Q: What does r2SCAN meta-GGA give for La2NiOsO6 (space group P21/c)?
A: The formation energy per atom is -2.5 eV per atom.

Task: estimate the r2SCAN meta-GGA result for the (331) face of Hf2ReRh (space group Fm-3m).
Answer: specific surface energy 2.7 J m-2

Q: What does r2SCAN meta-GGA give for La4Cu2WO8Se2 (space group Ccce)?
A: The cell volume per atom is 16 A^3/atom.

Task: estimate the HSE06 hybrid DFT result for ScInN2 (space group R-3m).
Answer: theoretical band-gap energy 3.1 eV

Task: estimate the r2SCAN meta-GGA result for zinc silicon diphosphide (space group Pca21) (temperature: 300, carriers: electrons, doping: 19).
Answer: relative contribution of polar optical phonons to electron scattering in the pure crystal at 300 K 80 %, intrinsic electron–polar-phonon scattering rate at 300 K 8.3 per ps, high-frequency dielectric constant used as input to AMSET 9.5, zero-frequency dielectric constant ε(0) given to AMSET 11.2, effective energy of the polar optical phonons 48 meV and longitudinal elastic modulus (AMSET input) 172 GPa

Task: estimate the r2SCAN meta-GGA result for neutral V_N in Ba2Mg2Zn2B3As4N3 (space group P-1).
Answer: net moment change per monovacancy (ΔM_vac) 1 μB

Task: estimate the r2SCAN+rVV10 result for the (001) face of In(NO3)(OH)F (space group C2/m) (atoms: as cut).
Answer: semi-local DFT ionization potential (IP) 8.62 eV and χ (semilocal DFT) 4.81 eV

Task: estimate the r2SCAN+rVV10, with faces that a learned potential relaxed and DFT didn't result for InSn2Bi (space group I-42d) (face: (0 0 1)).
Answer: nanoparticle formation energy ΔE_f at a size of 5 nm, using slab models relaxed only with a machine-learned interatomic potential 0.223 eV per atom

Experiment gives CaAl12O19 (P63/mmc) a density of 3.79 g/cm³ (theoretical (fully dense) density).
Q: What does r2SCAN meta-GGA give for magnetoplumbite-type calcium hexaluminate?
A: The theoretical density is 3.79 g/cm3, the decomposition energy (negative if stable) is 3 meV atom⁻¹ and the atomization energy per atom is 6.41 eV per atom.

Q: What does r2SCAN meta-GGA give for V17S32 (space group P1)?
A: The elongation of the equilibrium crystal habit is 1.04, the ECS flatness is 1.95, the Wulff area fraction of the main facet family is 23 %, the Wulff-averaged surface energy is 0.27 J m-2 and the 5 nm particle formation energy is -1.018 eV per atom.

Task: estimate the r2SCAN meta-GGA result for KIr3O6 (space group P-31m).
Answer: Wulff-averaged surface energy 0.60 J m-2, Wulff area fraction of the main facet family 50 %, ECS flatness 3.03, elongation of the equilibrium crystal habit 1 and 5 nm particle formation energy -0.835 eV per atom

Task: estimate the GGA-PBEsol result for TiTaN3 (space group Cmcm).
Answer: G-modulus 147 GPa and elastic modulus 377 GPa

Q: What does r2SCAN meta-GGA give for La2Pd2S (space group P-3m1)?
A: The total magnetic moment per atom is 0.0 μB/atom.

Q: What does r2SCAN meta-GGA give for LuTi5Pt5AuGe6 (space group R3m)?
A: The incompressibility is 149 GPa.

Q: What does r2SCAN meta-GGA give for BaLa2NiO5 (space group P-421m) (element: O)?
A: The mean screening shift of the O 1s core level is 1.10 eV.

Task: estimate the r2SCAN meta-GGA result for Na3LiO2 (space group P-1).
Answer: cell volume per atom 13 A^3/atom

Q: What does r2SCAN+rVV10, against HSE06's band edges give for H_i in CdSe2 (space group Pbca)?
A: The ionization energy of the deepest defect level, measured from the nearer band edge is 0.36 eV, the donor level below the CBM is 0.95 eV, the acceptor CTL w.r.t. VBM is 0.36 eV and the E_f(H_i⁺, E_F = E_VBM) is 1.15 eV.

Q: What does G0W0 with spin-orbit coupling give for Ca3GeSe3S (space group R3m)?
A: The theoretical band-gap energy is 2.6 eV.

Q: What does GGA-PBEsol give for the (310) face of ThSiS4 (space group I-42d)?
A: The specific surface energy is 0.4 J m-2.

Task: estimate the r2SCAN+rVV10 result for LiCuCdSiSe4 (space group P21/c).
Answer: incompressibility 43 GPa

Q: What does r2SCAN+rVV10 give for In2SeS (space group P63mc)?
A: The formation energy per atom is -0.7 eV per atom.

Q: What does HSE06 hybrid DFT give for NaLi2Mg6Ga3Te12 (space group I-42m)?
A: The theoretical band-gap energy is 2.7 eV.

Q: What does r2SCAN+rVV10 give for neptunium(III) telluride (space group R-3m)?
A: The G-modulus is 13 GPa and the elastic modulus is 33 GPa.

Q: What does r2SCAN meta-GGA give for the (001) face of orthorhombic lanthanum yttriate?
A: The specific surface energy is 1.2 J m-2.